DFT results

compound, symmetry, system, theory, remark, result
gas-phase ligand exchange Ta((CH3)3CN)(N(CH3)2)3 + BCl3 → Ta((CH3)3CN)(N(CH3)2)2Cl + BCl2N(CH3)2, -, -, ωB97M-V//ωB97X-D3(BJ), not checked against measurements, "transition-state enthalpy at 298 K (relative to the separated reactants, singlet path, step 2 of 2) -146.6 kJ/mol"
antipolar o-HfO2 (Pbca) with 3.12% Be cation substitution compensated by 1.56% vacancies on the O sublattice, -, "epitaxially strained to the (001) plane of the polar phase at +2% biaxial strain, in its own lowest-energy orientation, single Hf31BeO63 SQS", LDA, not checked against measurements, shortest edge of the pseudocubic cell 4.873 Å; middle edge of the pseudocubic cell 5.092 Å; longest edge of the pseudocubic cell 5.286 Å
alpha-Al2O3, R-3c, "Rh on Al's site, charge -2, spin 1, about C3 symmetry, nucleus: Al with 6 O at 1.91 to 1.93 Å, 2.66 Å from the atom with the most spin", PBEsol on HSE06 geometries, the isotropic part lacks core polarization, isotropic ²⁷Al hyperfine coupling a -3.12 MHz; axial ²⁷Al hyperfine coupling b (A∥ = a + 2b) 0.73 MHz
monoclinic HfO2, P21/c, "Nb on Hf's site next to a vacancy of O, charge 0, spin 1/2, on the O site with 4 Hf at a mean 2.20 Å, about C1 symmetry, nucleus: O with 1 Nb at 2.04 Å and 2 Hf at 2.05 to 2.11 Å, 2.04 Å from the atom with the most spin", PBEsol on HSE06 geometries, -, isotropic ¹⁷O hyperfine coupling a 2.90 MHz; axial ¹⁷O hyperfine coupling b (A∥ = a + 2b) -5.07 MHz; net spin on the atom (in its Voronoi cell) 0.051 electrons
"SiF3-NHSi(OH)3 + H2O reaction in aqueous solution (Si–N cleavage, silicon nitride cluster model)", -, "microsolvated by 3 additional waters, in pure water, associative channel", LC-ωPBE-D3(BJ)/SMD//B3LYP-D4, "this method missed its lab check; no saddle was found, so a constrained structure stands in for it", "Gibbs energy of the fourth transition state relative to the separated reactants (Si-N breaks, 25 °C) -8.6 kJ/mol"
substitutional Al on the Si site at the Si-terminated CoSi2(111)/N-terminated WC-type TaN(0001) coincidence interface, -, "area per solute 0.86 nm², supercell with 7:12 surface cells, rotation angle 10.9°, in-plane strains in TaN of -2.2% and -2.2%", r2SCAN, "this method missed its lab check; an idealized interface, with no sites tried inside the TaN; a lower structure may exist; the clean interface may be only metastable; the conductor would break within itself first; the fracture surfaces are metastable", Rice-Wang change in the work of separation per solute atom (negative if embrittling) (solute on the CoSi2 fracture surface) 0.83 eV; change in the work of separation per area (solute on the CoSi2 fracture surface) 0.16 J/m²
glassy SiO_x at x = 1.75 (Si40O70 structural model), -, "reaction Si-Si + HCl → Si-Cl + H-Si of one molecule with one Si-Si bond, at one 2.35 Å bond picked for a low transition state, with the attacked Si bonded to 3 O and 1 Si, and the leaving Si to 3 O and 1 Si at angles of 102°, 103° and 132° to the bond, in the product", r2SCAN+rVV10, the glass is a bond-switching model, Bader charge of the attacked Si 3.18 e; Bader charge of the leaving Si 3.12 e; Bader charge of the molecule's Cl -0.74 e; Bader charge of the transferred H -0.65 e
cobalt interstitial in amorphous Ta2O5, -, "defect charge 0, ensemble average over cells", r2SCAN, not checked against measurements; a learned potential made the glass; charge or spin leaves the guest in some cells; an electronic state is unsure, barrier to migrate 10 Å from its lowest site 0.90 eV
"amorphous Si2N2O with 1.7 NH2, 3.4 OH and 3.4 NH per nm²", -, "intact adsorbed HfI4, coverage 0.85 per nm²", r2SCAN on r2SCAN+rVV10 geometries, "one small patch, and a learned potential made the glass; the surface is metastable, as it has a lower form; a bond of the surface opens", shift of the vacuum level by the adsorbate (relative to the adsorbate-free surface) 1.86 eV
ordered Hf0.5Zr0.5O2, Pc, "Ga(Hf)-Ga(Hf) associate, polar orthorhombic phase, Hf and Zr in alternate (001) planes, charge -1, spin 1/2, about C1 symmetry, nucleus: Ga with 6 O at 1.90 to 2.16 Å, part of the defect, 1.9 Å from the atom with the most spin", r2SCAN on HSE06 geometries, this charge is never the stable one; the isotropic part lacks core polarization; in a test radical the isotropic part was over 25% off the all-electron value, isotropic ⁶⁹Ga hyperfine coupling a -107 MHz; axial ⁶⁹Ga hyperfine coupling b (A∥ = a + 2b) 0.79 MHz
"C-substituted Si3Ge (P-4m2, 0.521% of Si atoms replaced, dopant density 1.9×10²⁰ cm⁻³)", -, "ordered-alloy host, neutral dopant superlattice, 4 Si nearest neighbors, lattice fixed at the undoped r2SCAN value, -42m site, without SOC", r2SCAN, "not checked against measurements; another form is close in energy, and other methods may prefer it", shift of the valence band edge on doping (aligned at the host's cores) -0.002 eV; spectral weight kept by the valence band edge 98 %; share of the valence band edge on C 0.4 %; shift of the conduction band edge on doping (aligned at the host's cores) -0.008 eV; spectral weight kept by the conduction band edge 99 %; share of the conduction band edge on C 0.0 %
amorphous InGaO_x (In/Ga = 1/2), -, "O atom (bonded to 1 In and 2 Ga; 1.95 Å from the defect) at interstitial H (charge -1; as a hydroxyl; nearest metals Ga at 2.5 Å, In at 2.7 Å, Ga at 2.8 Å, Ga at 3.0 Å and In at 3.1 Å)", r2SCAN, "such values missed their lab check; a learned potential made the glass; metals trap two of the electrons, and in HSE06 such forms are almost never as stable as charge +1", quadrupole coupling C_Q of ¹⁷O 4.82 MHz; field-gradient asymmetry η 0.45